Calculated properties

At the HSE06 hybrid DFT level, a C dangling bond (backed by three Si, a C adatom over a second-layer C) near the interface of nitrided SiO2 on the polar faces of 4H-SiC (0.5 Å into the amorphous SiO2 from interface 1, the Si face, (0001), of 4H-SiC against nitrided SiO2, total charge +1, reaction: C-H + H in a bond of the channel → bare C + H2) (remark: one path at one site in one model; the bonds that change differ from those named; an end point may not be fully relaxed; more than one step, with one saddle converged; this method missed its lab check) shows a forward barrier of 1.29 eV.
At the HSE06 hybrid DFT level, oxygen vacancy (V_O) close to the interface between amorphous HfO2 and amorphous SiO2 (0.3 Å into the amorphous HfO2 from interface 1, total charge 0, reaction: the O vacancy + H2 → 2 H on its cations) (remark: one path at one site in one model; the H2 is bound to the site; the reactants have a lower arrangement; not checked against measurements) shows a forward barrier of 0.23 eV and a reaction energy (final less initial state) of -1.17 eV.
At the r2SCAN meta-GGA level, a normal Si-Si bond near the interface between SiO2 and Si0.75Ge0.25(001) strained to the Si lattice constant (1.6 Å into the Si0.75Ge0.25 from interface 1, total charge 0, reaction: Si-Si + NH3 → Si-NH2 + H-Si) (remark: one path at one site in one model; the start differs between HSE06 and r2SCAN; not checked against measurements) shows a forward barrier of 2.39 eV and a reaction energy (final less initial state) of 0.69 eV.
At the HSE06 hybrid DFT level, missing O atom near the interface of a HfSiO4 film on Si(001) (0.4 Å into the amorphous HfSiO4 from interface 1, the upper (001) face of Si against HfSiO4, total charge +1, reaction: H in the O vacancy → the vacancy + H on a nearby anion) (remark: one path at one site in one model; not checked against measurements) shows a forward barrier of 1.89 eV.
According to HSE06 hybrid DFT, an N dangling bond (backed by two Si) near the interface of Si2N2O on Si(001) (0.9 Å into the amorphous Si2N2O from interface 1, total charge +1, reaction: N-H + H in a bond of the channel → bare N + H2) (remark: one path at one site in one model; a route with other bond changes is lower; an end point may not be fully relaxed; more than one step, with one saddle converged; the path dips below its start; not checked against measurements) has a forward barrier of 1.66 eV.
At the r2SCAN meta-GGA level, oxygen vacancy (V_O) close to the interface between amorphous HfO2 and amorphous InGaZn4O7 (0.9 Å into the amorphous InGaZn4O7 from interface 2, total charge +1, reaction: H in the O vacancy → the vacancy + H on a nearby anion) (remark: one path at one site in one model; an end point may not be fully relaxed; not checked against measurements) shows a forward barrier of 1.11 eV, a reverse barrier of 1.20 eV and a reaction energy (final less initial state) of -0.10 eV.
At the r2SCAN meta-GGA level, a Ga DB (As_2O back-bonded) near Al2O3/In0.5Ga0.5As(001) with cation termination (0.5 Å into the In0.5Ga0.5As from interface 2, the lower cation-terminated (001) face of In0.5Ga0.5As against Al2O3, total charge 0, reaction: Ga-H → H in one of that atom's back bonds) (remark: one path at one site in one model; the bonds that change differ from those named; not checked against measurements) shows a forward barrier of 1.59 eV, a reverse barrier of 0.91 eV and a reaction energy (final less initial state) of 0.68 eV.
According to HISS, a Si dangling bond (backed by two Si and one O) near the interface of SiO2 on Si(001) (model 3) (0.7 Å into the Si from interface 2, total charge 0, reaction: Si• + H2 → Si-H + H) (remark: one path at one site in one model; the released atom ends up bonded, not free; the same calculation in HSE06 missed its lab check) has a forward barrier of 0.62 eV, a reverse barrier of 0.63 eV and a reaction energy (final less initial state) of -0.01 eV.
According to HSE06 hybrid DFT, host-network oxygen near the interface of a-In3GaZn2O8 covered by a-HfO2 (1.1 Å into the amorphous HfO2 from interface 1, total charge +1, reaction: O-H → H on another O, sought towards the channel's middle) (remark: one path at one site in one model; not checked against measurements) has a forward barrier of 1.12 eV, a reverse barrier of 0.47 eV and a reaction energy (final less initial state) of 0.64 eV.
At the r2SCAN meta-GGA level, host-network oxygen near the interface of a-InGaZnO4 covered by a-SiO2 (0.8 Å into the amorphous InGaZnO4 from interface 1, total charge +1, reaction: O-H → H on another O, sought towards the channel's middle) (remark: one path at one site in one model; may include a change elsewhere in the stack; not checked against measurements) shows a forward barrier of 1.22 eV, a reverse barrier of 0.72 eV and a reaction energy (final less initial state) of 0.50 eV.
According to RPBE, a regular Al-O bond near the interface of Al2O3 on Ga-terminated GaAs(001) (1.2 Å into the amorphous Al2O3 from interface 1, the upper cation-terminated (001) face of GaAs against Al2O3, total charge 0, reaction: Al-O + H2O → Al-OH + H-O) (remark: one path at one site in one model; not checked against measurements) has a forward barrier of 0.99 eV, a reverse barrier of 0.09 eV and a reaction energy (final less initial state) of 0.89 eV.
According to r2SCAN meta-GGA, regular Si–Si bond near the Si(001)/Si4O5N2 interface (0.1 Å into the amorphous Si4O5N2 from interface 2, total charge +1, reaction: Si-H-Si → Si-Si + H on a nearby anion) (remark: one path at one site in one model; an end point may not be fully relaxed; more than one step, with one saddle converged; the path dips below its start; not checked against measurements) has a forward barrier of 1.01 eV.
At the HSE06 hybrid DFT level, a regular O atom near the interface of amorphous Al2O3 on β-Ga2O3(-201) (1.4 Å into the amorphous Al2O3 from interface 1, total charge +1, reaction: O-H → H on another O, sought towards the channel's middle) (remark: one path at one site in one model; not checked against measurements) shows a forward barrier of 0.32 eV, a reverse barrier of 0.55 eV and a reaction energy (final less initial state) of -0.23 eV.
At the HSE06 hybrid DFT level, a dangling bond on an N atom bonded to two Si and one Ga, near Si3N4/polar-GaN interfaces (1.5 Å into the amorphous Si3N4 from interface 1, the Ga face, (0001), of GaN against Si3N4, total charge 0, reaction: N-H → bare N + H on a nearby anion) (remark: one path at one site in one model; not checked against measurements) shows a forward barrier of 0.41 eV, a reverse barrier of 0.29 eV and a reaction energy (final less initial state) of 0.12 eV.
According to HSE06 hybrid DFT, a near-interface Ge dangling bond with two Si and one Ge back-bonds at SiO2 on strain-relaxed Si0.25Ge0.75(001) (1.4 Å into the Si0.25Ge0.75 from interface 1, total charge 0, reaction: Ge• + H2O → Ge-OH + H) (remark: one path at one site in one model; the released atom ends up bonded, not free; not checked against measurements) has a forward barrier of 1.52 eV, a reverse barrier of 0.95 eV and a reaction energy (final less initial state) of 0.57 eV.
At the RPBE level, regular silicon-oxygen bond near the interface of amorphous La2O3 on amorphous SiO2 (2.7 Å into the amorphous SiO2 from interface 1, total charge 0, reaction: Si-O + H2O → Si-OH + H-O) (remark: one path at one site in one model; more than one step, with one saddle converged; not checked against measurements) shows a forward barrier of 0.25 eV and a reverse barrier of 1.66 eV.